Crystal, Space group, Case, Functional, Theoretical energy gap [eV]
aluminum gallium telluride AlGaTe₂, P4/nmm, (001) plane strained biaxially by -1%, HSE06 hybrid DFT, 0.00